1. bare Cu(111), RuO4 adsorbed on a full inhibitor layer of pyridine (bound by pyridine → C5H4N* + ½ H2; 4.7 per nm²), less one molecule per cell,, 1.48 nm² cell, gas at 10 Pa: transition-state theory on rev-vdW-DF2//r²SCAN+rVV10 (remark: not checked against measurements; with estimated vibrations) log10 of the equilibrium fractional coverage by the intact molecule at 250 °C, ignoring reactions 0.0
2. the reaction Ni(EtCp)2* → Ni(EtCp)* + (EtCp)* on Al/Ni-terminated NiAl(110): harmonic transition-state theory on rev-vdW-DF2 (remark: this method missed its lab check on barriers; the saddle is mainly another motion than the bond's breaking) log₁₀ of the forward rate constant k_f (s⁻¹) at 200 °C 5.7, log₁₀ of the forward rate constant k_f (s⁻¹) at 300 °C 6.9, log₁₀ of the forward rate constant k_f (s⁻¹) at 400 °C 7.8, log10 of the reverse rate coefficient in s⁻¹ per surface site at 300 °C, for unit coverages of the reacting species -7.5, log10 of the fraction of gas-phase collisions with the surface that lead to reaction at 300 °C -3.4
3. hydroxylated (0001) surface of α-quartz SiO2 with 9.7 geminal silanol groups nm⁻², etch step (*O)2SiF2 + HCOOH(g) → (*O)SiF2(OCHO) + *OH (HCOOH breaking the Si-O back bond), 1.44 nm² cell: transition-state theory on r²SCAN+rVV10 (remark: this method missed its lab check on barriers) base-10 logarithm of the forward rate per unoccupied site in s⁻¹, from the gas at 1 Torr, 25 °C -18.3, base-10 logarithm of the forward rate per unoccupied site in s⁻¹, from the gas at 1 Torr, 250 °C -10.7, base-10 logarithm of the forward rate per unoccupied site in s⁻¹, from the gas at 1 Torr, 600 °C -6.6, log10 of the kinetic constant in s⁻¹ for the adsorbed molecule passing over the barrier at 25 °C -18.3, log10 of the kinetic constant in s⁻¹ for the adsorbed molecule passing over the barrier at 250 °C -5.6, log10 of the kinetic constant in s⁻¹ for the adsorbed molecule passing over the barrier at 600 °C 1.1
4. WF⁻ + F dissociation channel of electron attachment to an isolated WF2 molecule: r²SCAN-D4//ωB97X-D3(BJ) (remark: not checked against measurements; a ground state's spin is unsure) thermodynamic threshold energy at 0 K 5.05 eV
5. conversion of surface-bound cyclo[C(CHCH)CHCHCHCH] to cyclo[C(CHC)CHCHCHCH] by O adatoms, with OH* as co-product, on Ni(111): optB88-vdW//rev-vdW-DF2 (remark: the same calculation in rev-vdW-DF2 missed its lab check) E_a relative to separately adsorbed reactants 1.33 eV
6. aqueous cleavage of the B-N bond of B(OH)2-NHBH2 (a cluster model of boron nitride) by HF with H3O⁺, 3 further explicit waters, etchant at 1 mol/L, its parts already together, associative path: r²SCAN-D4/SMD//B3LYP-D4 (remark: this method missed its lab check) free energy of activation ΔG_act (25 °C, max. rise from reactants or any prior minimum) 56.9 kJ/mol, log10 of the Eyring rate constant per bond (s⁻¹) at 25 °C and 1 M preassociated etchant 2.8
7. TaC (space group Fm-3m, cubic), Si at the Ta position: r²SCAN Bader charge on Si 2.50 e, Si magnetic moment 0.0 μB, relaxation volume -3.3 Å3, minimum Si-C distance 2.11 angstrom
8. CoSi2 (space group Fm-3m, cubic), Sn at the Co position: RPBE (remark: not checked against measurements) formation energy relative to the most stable Sn site in the extreme Co-rich limit, where a native defect has zero formation energy 1.78 eV, formation energy relative to the most stable Sn site in the extreme Si-rich limit, where a native defect has zero formation energy 0.42 eV, formation energy relative to the most stable Sn site, at the midpoint of the chemical potential range 1.10 eV
9. gaseous COF2, name: carbonyl fluoride: ωB97X-D3(BJ) mode 1 harmonic frequency (6 modes sorted low to high) 582 cm-1, mode 2 harmonic frequency (6 modes sorted low to high) 624 cm-1, mode 3 harmonic frequency (6 modes sorted low to high) 791 cm-1, mode 4 harmonic frequency (6 modes sorted low to high) 989 cm-1, mode 5 harmonic frequency (6 modes sorted low to high) 1271 cm-1, mode 6 harmonic frequency (6 modes sorted low to high) 1997 cm-1
10. gas-phase reaction CH3C(CH2)CH3 → CH3C(CH2)CH2 + H: r²SCAN-D4//PBE0-D3(BJ) ΔH_298K of reaction 346.5 kJ/mol
11. the gas-phase dissociative ionization e⁻ + PCl2(NCO) → PCl2⁺ + NCO + 2 e⁻: B2GP-PLYP-D3(BJ)//ωB97X-D3(BJ) (remark: not checked against measurements) thermodynamic threshold energy at 0 K 12.24 eV
12. dissociation of gaseous B2(OH)4 into HOBB(OH)2 and OH, parent molecule: tetrahydroxydiboron: CCSD(T)//ωB97X-D3(BJ) (remark: not checked against measurements) dissociation energy at 0 K 6.33 eV